Crystal  Symmetry  Functional  Result
CuMnTeS  R3m, rhombohedral  r2SCAN  ħω_p 2.78 eV; r.m.s. Fermi speed 3.69 ×10⁵ m/s; ρ0λ product 25.6 ×10⁻¹⁶ Ω m²; smallest principal plasma frequency 1.83 eV; maximum plasma energy ħω_p 3.15 eV; ρλ along the most favorable axis 20.2 ×10⁻¹⁶ Ω m²
Y2ZnAl2  C2/m, monoclinic  r2SCAN  ħω_p 2.64 eV; r.m.s. Fermi speed 3.76 ×10⁵ m/s; ρ0λ product 28.7 ×10⁻¹⁶ Ω m²; smallest principal plasma frequency 2.46 eV; maximum plasma energy ħω_p 2.76 eV; ρλ along the most favorable axis 26.8 ×10⁻¹⁶ Ω m²
BaPtAl4  Pmma  r2SCAN  ħω_p 3.00 eV; r.m.s. Fermi speed 5.81 ×10⁵ m/s; ρ0λ product 32.8 ×10⁻¹⁶ Ω m²; smallest principal plasma frequency 2.39 eV; maximum plasma energy ħω_p 3.69 eV; ρλ along the most favorable axis 21.4 ×10⁻¹⁶ Ω m²
Y2Rh3PtGe4  P-4m2  r2SCAN  ħω_p 4.02 eV; r.m.s. Fermi speed 5.48 ×10⁵ m/s; ρ0λ product 17.3 ×10⁻¹⁶ Ω m²; smallest principal plasma frequency 2.36 eV; maximum plasma energy ħω_p 4.63 eV; ρλ along the most favorable axis 12.9 ×10⁻¹⁶ Ω m²
La3PtAu3  C2/m, monoclinic  r2SCAN  ħω_p 3.01 eV; r.m.s. Fermi speed 3.80 ×10⁵ m/s; ρ0λ product 22.2 ×10⁻¹⁶ Ω m²; smallest principal plasma frequency 2.50 eV; maximum plasma energy ħω_p 3.57 eV; ρλ along the most favorable axis 15.9 ×10⁻¹⁶ Ω m²
V3Mo  Fm-3m  r2SCAN  ħω_p 5.11 eV; r.m.s. Fermi speed 3.20 ×10⁵ m/s; ρ0λ product 6.99 ×10⁻¹⁶ Ω m²
Mg2TiIr2  Cmmm  r2SCAN  ħω_p 4.28 eV; r.m.s. Fermi speed 6.27 ×10⁵ m/s; ρ0λ product 17.9 ×10⁻¹⁶ Ω m²; smallest principal plasma frequency 3.14 eV; maximum plasma energy ħω_p 5.80 eV; ρλ along the most favorable axis 10.6 ×10⁻¹⁶ Ω m²
LaRh2Bi3  Pmc2_1, orthorhombic  r2SCAN  ħω_p 2.85 eV; r.m.s. Fermi speed 3.40 ×10⁵ m/s; ρ0λ product 22.3 ×10⁻¹⁶ Ω m²; smallest principal plasma frequency 2.55 eV; maximum plasma energy ħω_p 3.10 eV; ρλ along the most favorable axis 19.0 ×10⁻¹⁶ Ω m²
Nb4AuAl  Cmmm, orthorhombic  r2SCAN  ħω_p 5.13 eV; r.m.s. Fermi speed 4.81 ×10⁵ m/s; ρ0λ product 10.4 ×10⁻¹⁶ Ω m²; smallest principal plasma frequency 3.65 eV; maximum plasma energy ħω_p 5.93 eV; ρλ along the most favorable axis 7.78 ×10⁻¹⁶ Ω m²
Ce5CmN6  C2/m  r2SCAN  ħω_p 2.90 eV; r.m.s. Fermi speed 2.39 ×10⁵ m/s; ρ0λ product 19.7 ×10⁻¹⁶ Ω m²; smallest principal plasma frequency 2.82 eV; maximum plasma energy ħω_p 2.95 eV; ρλ along the most favorable axis 19.5 ×10⁻¹⁶ Ω m²
Mo2Rh6Pt  C2/m, monoclinic  r2SCAN  ħω_p 3.90 eV; r.m.s. Fermi speed 3.08 ×10⁵ m/s; ρ0λ product 11.3 ×10⁻¹⁶ Ω m²; smallest principal plasma frequency 3.63 eV; maximum plasma energy ħω_p 4.05 eV; ρλ along the most favorable axis 10.1 ×10⁻¹⁶ Ω m²
Cu3Si  Pmmm, orthorhombic  r2SCAN  ħω_p 7.71 eV; r.m.s. Fermi speed 9.38 ×10⁵ m/s; ρ0λ product 8.04 ×10⁻¹⁶ Ω m²; smallest principal plasma frequency 6.85 eV; maximum plasma energy ħω_p 8.16 eV; ρλ along the most favorable axis 7.11 ×10⁻¹⁶ Ω m²